First-principles data

| Compound | Symmetry | System | Theory | Remark | Result |
|---|---|---|---|---|---|
| Ba2Cd3Bi4 | Cmce | r2SCAN-optimized geometry with lattice parameters a < c < b | r2SCAN with spin–orbit coupling | without dispersion, so weakly bound layers or chains may lie too far apart | ρ₀λ product along a (constant mean free path approximation) 20.6 ×10⁻¹⁶ Ω m²; b-axis ρ₀λ figure of merit in the constant-mean-free-path approximation 182 ×10⁻¹⁶ Ω m²; c-axis ρ₀λ figure of merit in the constant-mean-free-path approximation 121 ×10⁻¹⁶ Ω m²; ρ×λ figure of merit (constant mean free path, from the isotropic average of the conductivity tensor) 48.2 ×10⁻¹⁶ Ω m² |
| SrCo2Al9 | P6/mmm | r²SCAN geometry | LAK | - | ρ₀λ product along a (constant mean free path approximation) 43.9 ×10⁻¹⁶ Ω m²; c-axis ρ₀λ figure of merit in the constant-mean-free-path approximation 23.6 ×10⁻¹⁶ Ω m²; ρ×λ figure of merit (constant mean free path, from the isotropic average of the conductivity tensor) 34.1 ×10⁻¹⁶ Ω m² |
| AgBi6S9 | C2/m | r2SCAN-relaxed structure, b < a < c | HSE06 | without dispersion, so weakly bound layers or chains may lie too far apart | ρ×λ figure of merit (constant mean free path, from the isotropic average of the conductivity tensor) 69.4 ×10⁻¹⁶ Ω m² |
| TaB | Cmcm | - | TASK | not checked against measurements | ρ₀λ product along a (constant mean free path approximation) 19.5 ×10⁻¹⁶ Ω m²; b-axis ρ₀λ figure of merit in the constant-mean-free-path approximation 13.1 ×10⁻¹⁶ Ω m²; c-axis ρ₀λ figure of merit in the constant-mean-free-path approximation 13.0 ×10⁻¹⁶ Ω m²; product of bulk resistivity and electron mean free path, averaged over current directions, with constant mean free path 14.7 ×10⁻¹⁶ Ω m² |
| epsilon-Au3In | - | a < b setting | LAK | not checked against measurements | ρ₀λ product along a (constant mean free path approximation) 8.45 ×10⁻¹⁶ Ω m²; b-axis ρ₀λ figure of merit in the constant-mean-free-path approximation 9.27 ×10⁻¹⁶ Ω m²; c-axis ρ₀λ figure of merit in the constant-mean-free-path approximation 10.5 ×10⁻¹⁶ Ω m²; product of bulk resistivity and electron mean free path, averaged over current directions, with constant mean free path 9.33 ×10⁻¹⁶ Ω m² |
| Au2Be | I4/mmm | - | HSE06 | not checked against measurements | ρ₀λ product along a (constant mean free path approximation) 8.60 ×10⁻¹⁶ Ω m²; c-axis ρ₀λ figure of merit in the constant-mean-free-path approximation 8.64 ×10⁻¹⁶ Ω m²; product of bulk resistivity and electron mean free path, averaged over current directions, with constant mean free path 8.61 ×10⁻¹⁶ Ω m² |
| MoNiP | P-62m | r²SCAN geometry | LAK | - | ρ₀λ product along a (constant mean free path approximation) 16.2 ×10⁻¹⁶ Ω m²; c-axis ρ₀λ figure of merit in the constant-mean-free-path approximation 17.8 ×10⁻¹⁶ Ω m²; ρ×λ figure of merit (constant mean free path, from the isotropic average of the conductivity tensor) 16.7 ×10⁻¹⁶ Ω m² |
| Li2AuSn2 | I4_1/amd | r²SCAN geometry | PBEsol | - | ρ₀λ product along a (constant mean free path approximation) 16.8 ×10⁻¹⁶ Ω m²; c-axis ρ₀λ figure of merit in the constant-mean-free-path approximation 23.9 ×10⁻¹⁶ Ω m²; ρ×λ figure of merit (constant mean free path, from the isotropic average of the conductivity tensor) 18.6 ×10⁻¹⁶ Ω m² |
| V3B4 | Immm | r2SCAN structure, axes a < b < c | PBEsol | - | ρ₀λ product along a (constant mean free path approximation) 7.82 ×10⁻¹⁶ Ω m²; b-axis ρ₀λ figure of merit in the constant-mean-free-path approximation 9.76 ×10⁻¹⁶ Ω m²; c-axis ρ₀λ figure of merit in the constant-mean-free-path approximation 10.0 ×10⁻¹⁶ Ω m²; ρ×λ figure of merit (constant mean free path, from the isotropic average of the conductivity tensor) 9.09 ×10⁻¹⁶ Ω m² |
| Hf2PbC MAX phase | - | r²SCAN geometry | r2SCAN | - | ρ₀λ product along a (constant mean free path approximation) 9.97 ×10⁻¹⁶ Ω m²; c-axis ρ₀λ figure of merit in the constant-mean-free-path approximation 38.2 ×10⁻¹⁶ Ω m²; ρ×λ figure of merit (constant mean free path, from the isotropic average of the conductivity tensor) 13.2 ×10⁻¹⁶ Ω m² |
| Zr2Ni2Sn | P4/mbm | r²SCAN geometry | HSE06 | - | ρ₀λ product along a (constant mean free path approximation) 47.1 ×10⁻¹⁶ Ω m²; c-axis ρ₀λ figure of merit in the constant-mean-free-path approximation 8.06 ×10⁻¹⁶ Ω m²; ρ×λ figure of merit (constant mean free path, from the isotropic average of the conductivity tensor) 18.0 ×10⁻¹⁶ Ω m² |
| CsCl-type RhIn | Pm-3m | r²SCAN geometry | LAK | the lattice has imaginary phonons at 295 K in one or more functionals | ρ₀λ product (constant mean free path approximation) 14.2 ×10⁻¹⁶ Ω m² |